{"compound": "Ru2HfSi", "space_group": "Fm-3m", "system": "As on Si's site", "method": "HSE06", "(+1/0) charge transition level above the VBM [eV]": 0.84, "(+1/0) charge transition level below the CBM [eV]": 0.00}
{"compound": "BaZrN2", "space_group": "P4/nmm", "system": "Al on Zr's site, in the growth that favours it most", "method": "r2SCAN with HSE06 band edges", "defect formation energy at mid-gap [eV]": 1.88}